Computed values

r²SCAN+D3(BJ)-ATM gives a CaIrO4(010) slab in P21/c, #14 (10.3 Å slab) (remark: doubtful: it includes the strain energy of another functional's geometry) a surface energy σ of 1.05 J m⁻².
BLYP predicts that a hexagonal LaH3O3(0001) slab in P63/m, #176 (5.7 Å slab) has an electron affinity of 0.90 eV.